Calculated properties

## wurtzite AlN [P63mc], Mg on Al's site next to Y on Al's site, charge 0, spin 1/2, about Cs symmetry, nucleus: Al with 4 N at 1.85 to 1.88 Å, 1.87 Å from the atom with the most spin, mean of 2 alike
HSE results
remark: the isotropic part lacks core polarization
isotropic component of the aluminum-27 hyperfine interaction: -26.3 MHz
²⁷Al anisotropic hyperfine constant b (A∥ = a + 2b): 0.78 MHz

## theta-alumina, H_i-V_O pair, charge 0, spin 1/2, on the O site with 3 Al at a mean 1.79 Å, about Cs symmetry, nucleus: Al with 3 O at 1.76 to 1.80 Å and 1 H at 1.93 Å, with the most spin, mean of 2 alike
r2SCAN on HSE06 geometries results
remark: this charge is never the stable one; the isotropic part lacks core polarization
isotropic component of the aluminum-27 hyperfine interaction: 423 MHz
²⁷Al anisotropic hyperfine constant b (A∥ = a + 2b): 26.2 MHz